[GGA-PBEsol] Mn4Pd4BiSb3 in P-43m: enthalpy of formation = -0.15 eV per atom